DFT results

We ran r²SCAN+rVV10 on a C atom (bonded to 3 H and N; one of 2 alike) of intact adsorbed SiH3(NMe2) on Ir(111)-(2×2)-O (θ = 1/4, fcc sites) (adsorbate coverage of 0.98 per nm²) (remark: at best metastable, as a reacted form is lower) and found that its length of the shortest carbon–hydrogen bond is 1.09 Å, its largest bond length d(C–H) is 1.10 Å, its length of the C–N bond is 1.49 Å and its z coordinate relative to the highest non-hydrogen atom of the slab without adsorbate is 1.8 Å. When Bi on C's site in Ta2C (P-3m1) (rich limits set by the pure elements or spontaneous vacancies, ignoring other compounds) is calculated with PBEsol on r²SCAN geometries (remark: not checked against measurements), the Bi impurity formation energy in the Ta-rich limit, referenced to bulk Bi is 8.74 eV and the Bi impurity formation energy in the C-rich limit, referenced to bulk Bi is 10.74 eV. We ran HSE06 on oxygen vacancy (V_O) in the vicinity of the Al₂O₃/Al₀.₂₅Ga₀.₇₅N(0001) interface (0.8 Å into the amorphous Al2O3 from interface 1, the Ga face, (0001), of Al0.25Ga0.75N against Al2O3, at a site bonded to 2 Al + 1 Ga, Fermi level at the VBM of Al0.25Ga0.75N, against O2 molecules) (remark: one site in one model; not checked against measurements) and found that its ΔHf (q = +1) is 3.17 eV and its ΔHf (q = 0) is 5.22 eV. When an O atom (bonded to 1 In, 1 Ga and 1 Zn; 2.78 Å from the defect) at an O vacancy (charge +2; the missing O was bonded to 1 Ga and 3 Zn; nearest metals Zn at 2.4 Å, Zn at 2.5 Å, Zn at 2.6 Å, Ga at 2.7 Å and In at 3.1 Å) in amorphous In-Ga-Zn-O (In:Ga:Zn = 3:2:1) is calculated with LAK on r²SCAN geometries (remark: such values missed their lab check; a learned potential made the glass), the ¹⁷O C_Q is 2.88 MHz. When the reaction 1/2 Cl2(g) → Cl(surface) on Cl adsorbed on clean Rh(111), coverage 5.4 nm⁻² (in-plane supercell area: 0.75 nm2) is calculated with RPBE//r²SCAN+rVV10 (remark: r2SCAN+rVV10 missed its lab check; r2SCAN+rVV10's magnetism here may be an artefact), the mean ΔE_rxn from zero up to this coverage is -1.55 eV and the mean reaction energy between 4.0 nm⁻² and this coverage is -1.36 eV. When a complex of a nitrogen monovacancy and silicon replacing aluminum (V_N–Si_Al) in wurtzite aluminum nitride (P6₃mc) (total spin moment of 1 μB in the -1 charge state and 0 μB in the -2 charge state, with a metastable structure in the -1 charge state) is calculated with HISS (remark: one charge is never the lowest (negative U); such barriers missed their lab check, and real ones can be far lower), the classical electron capture barrier at charge -1 from the configuration coordinate diagram is 0.11 eV and the Marcus barrier for conduction-band electron capture by the -1 charge state is 0.04 eV. We ran spin-polarized r²SCAN+rVV10 on geometries relaxed without spin on a metal–ferroelectric–metal stack (P4mm PbZr₀.₅Ti₀.₅O₃ (001) film, NiAl (001) electrodes with Ni termination, short-circuited) (16 cation planes thick, ending in (Zr,Ti)O2 below and PbO above, ordered alloy, CsCl-type NiAl strained to fit the film, abrupt single-domain model, at the top electrode) (remark: the same calculation in r2SCAN+rVV10 missed its lab check; carriers spilled into the film in r2SCAN+rVV10, so barriers and fields reflect a pinned band edge, not the interface; includes any change in the interface's bonding) and found that its Φn(P away from electrode) − Φn(P toward electrode) is 0.93 eV. When the reaction Mn* + 2 Cl* + 2 H2(g) → Mn vacancy + MnH2(g) + 2 HCl(g) at a top Mn atom (originally bonded to 5 Cl) on MnCl₂(101̄4) surface (in-plane supercell area: 1.58 nm2) is calculated with RPBE//r²SCAN+rVV10 (remark: r2SCAN+rVV10 missed its lab check on which materials etch), the overall reaction energy per atom removed is 4.58 eV. When the Ga_Si defect near the interface of Si₃N₄ with the polar faces of Al₀.₂₅Ga₀.₇₅N (1.7 Å into amorphous Si₃N₄ from interface 1 (metal-polar Al₀.₂₅Ga₀.₇₅N(0001)/Si₃N₄), site bonded to 4 N) is calculated with HSE06 (remark: one site in one model), the net spin polarization N↑ − N↓ in charge state +1 is 0.00 μ_B, the distance from the Ga atom to its nearest bonded neighbor, N, in the +1 charge state is 1.812 Å and the IAO-based partial atomic charge on Ga at total charge +1 is 0.93 e. We ran r²SCAN on a complex of an oxygen monovacancy and indium replacing zinc (V_O–In_Zn) in wurtzite zinc oxide (P6₃mc) (total spin moment of 0 μB in the +3 charge state and 1 μB in the +2 charge state, with a metastable structure in the +3 charge state) (remark: one charge is never the lowest (negative U); the pair isn't bound at some charges; one charge would lose its carrier to a band) and found that its ΔQ (+3/+2) is 7.33 amu^½ Å and its largest atomic displacement between the +3 and +2 charge states is 0.59 Å. We ran PBEsol on GaN (wurtzite), Be content 25% and Ge content 25% of cation sites (single-domain, fully relaxed Ga₂₄Be₁₂Ge₁₂N₄₈ supercell, one special quasi-random structure) (remark: not checked against measurements) and found that its e33 is 0.55 C m⁻², its e31 is -0.29 C m⁻², its e15 is -0.19 C m⁻² and its clamped-film piezoelectric coefficient e31,f is -0.41 C m⁻². We ran HSE06 ΔSCF on an O atom (bonded to 2 Si at 1.60 to 1.72 Å with an angle of 138°; 3.4 Å from the defect's centre; 0.1 Å into the amorphous SiO2 from the interface) at interstitial H (charge -1; 2.6 Å into the Si from the interface) in a stack of Si(110)–SiO₂ interface (remark: atoms' shifts narrowly missed their lab check; one small model of the interface) and found that its EB − ⟨EB⟩ for O 1s (average taken inside the amorphous SiO₂ without the defect) is -2.31 eV. We ran harmonic transition-state theory on rev-vdW-DF2 on the reaction SiCl3F* → SiCl3* + F* on Si-terminated ZrSi2(021) (axes c < a < b) (remark: this method missed its lab check on barriers; a lower path, on which other bonds change too, may exist; DFT didn't follow the whole path) and found that its log10 k_fwd (s⁻¹) at 200 °C is 5.6, its log10 k_fwd (s⁻¹) at 300 °C is 6.7, its log10 k_fwd (s⁻¹) at 400 °C is 7.5, its log10 of the reverse reaction rate per site in s⁻¹ at unit coverages and 300 °C is -2.1 and its common logarithm of the reaction probability per molecule striking the surface from the gas at 300 °C is -6.7. We ran r²SCAN+rVV10 on AlN, layered hexagonal, buckling suppressed by constraint, cation-site dopants Ca (8.33%) and Sn (8.33%) (no applied stress, one SQS realization with cell contents Al₄₀Ca₄Sn₄N₄₈) and found that its cell volume normalised by the number of cation sites is 21.20 Å³ and its lattice parameter ratio c/a is 1.272. We ran rev-vdW-DF2 on Ru(CH₂CHCHCH₂)(CO)₃* dissociation into Ru(CH₂CHCHCH₂)(CO)₂* and CO* on H-precovered Ru(0001) (10.1 H/nm²) (periodic surface cell of 1.59 square nanometres) (remark: this method missed its lab check on clean surfaces' barriers; the search may have missed a lower arrangement of the layer) and found that its ETS relative to the gas-phase reactant is -3.05 eV and its ΔΔE_TS (covered − clean, each vs. gas phase) is 0.48 eV. When the reaction O-SiHCl2* + H2O2 → O-SiCl2(OH)* + H2O (oxidant's insertion; following O-H* + SiHCl3 → O-SiHCl2* + HCl; the grafted Si is bonded to one O of the surface) on α-cristobalite SiO₂(101) slab with 4.9 single Si–OH groups per square nanometer of surface (computational cell spanning 1.63 nm^2) is calculated with transition-state theory on r²SCAN+rVV10 (remark: not checked against measurements; a lower path may exist), the log10 of the first-order rate constant in s⁻¹ for barrier crossing from the adsorbed state at 300 °C is 5.5 and the log10 of the first-order rate constant in s⁻¹ for barrier crossing from the adsorbed state at 400 °C is 6.5. When a Ga atom (neighbours O at 1.85, 1.89 and 1.95 Å; H at 1.67 Å; nearest metal Ga at 2.95 Å; 1.52 Å from the defect) at an O vacancy holding one H (charge 0; as H on metal; the missing O was bonded to 3 Ga; nearest metals Ga at 1.5 Å, Ga at 1.7 Å, Ga at 2.7 Å, Ga at 2.8 Å and Ga at 3.4 Å) in amorphous Ga2O3 is calculated with HSE06 on r²SCAN geometries (remark: not checked against measurements; a learned potential made the glass; this method's Ga and In couplings were 30 to 70% too small in two measured radicals; the isotropic part lacks core polarization; this form is never the stable one in HSE06), the ⁶⁹Ga Fermi-contact hyperfine constant is 24.8 MHz, the principal hyperfine parameter Aii(⁶⁹Ga), smallest by absolute value is 2.3 MHz, the gallium-69 principal hyperfine parameter A of intermediate magnitude is -3.4 MHz and the principal value of A(⁶⁹Ga) with the largest magnitude is 75.6 MHz. We ran transition-state theory on HSE06-D3(BJ)//r²SCAN+rVV10 on the etch step (*Ge)2(*GeBr)GeBr + HF(g) → (*Ge)2GeBrF + *GeHBr (HF breaking the Ge-Ge dimer bond) on germanium (100) surface in the 2×1 reconstruction with one bromine atom at each end of every dimer (lateral cell size: 1.28 nm²) (remark: r2SCAN+rVV10 missed its lab check on barriers) and found that its log10 of the elementary-step rate per free surface site in s⁻¹ from the gas at p = 1 Torr and T = 25 °C is -25.1, its log10 of the elementary-step rate per free surface site in s⁻¹ from the gas at p = 1 Torr and T = 250 °C is -13.1, its log10 of the elementary-step rate per free surface site in s⁻¹ from the gas at p = 1 Torr and T = 600 °C is -6.6 and its base-10 logarithm of the first-order rate constant in s⁻¹ for reaction of the adsorbed reactant at 25 °C is -17.9. We ran HSE06 on interstitial H near the interface of HfO2 on Ge(001) (0.2 Å into the amorphous HfO2 from interface 1, the upper (001) face of Ge against HfO2, bonded to 1 O at charge +1, bonded to 1 O at charge -1, Fermi level at the VBM of Ge, against H2 molecules) (remark: one site in one model; includes a wider rearrangement of the stack; not converged with the cell's size; not checked against measurements) and found that its ΔHf (q = +1) is -1.27 eV. When TaI₅ adsorbed on a silicon-terminated TaSi₂(101̄2) slab precovered with 13.8 hydrogen atoms per nm² (periodic surface cell of 1.53 square nanometres) is calculated with r²SCAN+rVV10//rev-vdW-DF2 (remark: the same calculation in rev-vdW-DF2 missed its lab check on clean surfaces; an adsorbed state may be short-lived; the clean surface was searched harder than the layer; it binds differently on the clean surface), the change in adsorbate binding energy from the clean surface (positive = weakened, negative = strengthened) is 1.55 eV. When a surface Hf atom (bonded to 6 O, and to O of the adsorbate; 3.1 Å below the adsorbate-free surface's top heavy atom) beside intact adsorbed SOCl2 on amorphous HfO2 with 6.7 OH per nm² (coverage 0.84 per nm²) is calculated with HSE06 ΔSCF on r²SCAN+rVV10 geometries (remark: its lab check passed, but had no case like this; one small patch, and a learned potential made the glass; its calibration, in a metal, may not carry over; at best metastable, as a reacted form is lower; less sure for a transition metal in a compound), the BE(Hf 4f7/2) relative to E_vac of the surface prior to adsorption (single-line experimental calibration) is 20.93 eV. When interstitial bromine (Brᵢ) diffusion in ruthenium monosilicide (RuSi) (Pm3̄m) (kick-out of Si by Br, highest saddle point for 3D diffusion, Br coordinated by 3 Si and 6 Ru, host Si atoms displaced from their lattice sites) is calculated with r²SCAN, the nearest Br–Si separation is 2.30 Å, the nearest Br–Ru separation is 2.48 Å and the d(Br–V_Si) with the vacancy at the nearest ideal Si site is 0.25 Å. We ran TASK on the C_Si point defect near the Si₄O₅N₂/Si(001) interface (1.5 Å deep in the a-Si₄O₅N₂ layer measured from interface 2, bonded to 1 N and 3 O) (remark: one site in one model; shallow levels aren't counted) and found that its single stable charge state over the full range of EF in the Si gap is 0.00 e. When the gas-phase protolysis ZrClI3 + HI → ZrI4 + HCl is calculated with ωB97M-V//ωB97X-D3(BJ) (remark: this method missed its lab check on transition metals' reaction enthalpies), the molar reaction enthalpy ΔrH at T = 298 K is 15.7 kJ mol⁻¹, the Gibbs free energy change for the reaction at 100 °C and 1 bar is 22.8 kJ mol⁻¹, the Gibbs free energy change for the reaction at 200 °C and 1 bar is 25.0 kJ mol⁻¹, the Gibbs free energy change for the reaction at 300 °C and 1 bar is 27.2 kJ mol⁻¹ and the Gibbs free energy change for the reaction at 400 °C and 1 bar is 29.4 kJ mol⁻¹. When reacted Cl2 (split into 2 × Cl (on Si)) on Si(110) with a full monolayer of H, one bound to each top Si atom (adsorbate coverage of 0.80 per nm²) is calculated with r²SCAN on r²SCAN+rVV10 geometries (remark: other products may be lower), the adsorbate-induced vacuum level shift relative to the adsorbate-free surface is 0.36 eV. When Ag on Ta's site in TiTaN2 (I41/amd) (an ordered alloy) is calculated with r²SCAN (remark: not checked against measurements), the solution energy of Ag relative to bulk Ag and bulk Ta is 3.93 eV. When an O atom (neighbours Zn at 1.97 Å (which has 4 O), Zn at 2.02 Å (4 O), Zn at 2.04 Å (4 O), In at 2.22 Å (6 O)) in amorphous InZnO_x (In/Zn = 1/3) (undefected host, quenched structure no. 5) is calculated with LAK ΔSCF on r²SCAN geometries (remark: not checked against measurements; a learned potential made the glass), the ΔEB(O 1s) with respect to the pristine-film O average is 0.37 eV. When an O vacancy near the interface of Si2N2O on Si(001) (0.3 Å into the amorphous Si2N2O from interface 1, at a site bonded to 2 Si) is calculated with HSE06 (remark: one site in one model; includes a wider rearrangement of the stack; the carrier is trapped on other atoms nearby; not converged with the cell's size; this method missed its lab check), the effective correlation energy U_eff at charge state +1 is -0.38 eV. When an H atom (neighbours Ga at 1.72 Å (which has 4 O), Zn at 1.74 Å (3 O); nearest O at 2.48 and 2.61 Å) at an O vacancy holding one H (charge 0; as H on metal; the missing O was bonded to 2 Ga and 1 Zn; nearest metals Ga at 1.7 Å, Zn at 2.0 Å, Ga at 2.3 Å, Zn at 3.0 Å and Zn at 3.4 Å) in amorphous InGaZnO4 of low density (5.24 g/cm³) is calculated with LAK on r²SCAN geometries (remark: a learned potential made the glass; it may ionize in a larger cell; this form is never the stable one in HSE06), the site-projected s spin magnetisation (PAW sphere) is 0.002 electrons. We ran finite-field PBEsol on those unreacted Ge-H bonds that were held in place (2 per cell) around the step Si-H* + Hf(NEtMe)4 → Si-Hf(NEtMe)3* + HNEtMe on Si0.5Ge0.5(100)-(2×1), with one H on each dimer atom (1.2 nm² cell) (remark: not checked against measurements; one random arrangement of the alloy; each bond is taken as a local mode) and found that its total IR absorption intensity of these bonds' stretches in the step's initial state (E-field along the surface normal) is 53 km/mol. When Ga/Lu co-doped rocksalt AlN with 8.33% Ga and 8.33% Lu on the cation sites (no applied stress, one SQS realization with cell contents Al₄₀Ga₄Lu₄N₄₈) is calculated with r²SCAN+rVV10, the effective coordination number of N is 5.8 and the mean bond length at N sites is 2.053 Å. When the gas-phase ion-pair formation e⁻ + ZrCl3(hmds) → ZrCl3⁻ + hmds⁺ (rearranged) + e⁻ (hmds: bis(trimethylsilyl)amido) is calculated with ωB97M-V//ωB97X-D3(BJ) (remark: not checked against measurements; a ground state's spin is unsure), the 0 K thermochemical limit for the reaction is 8.78 eV.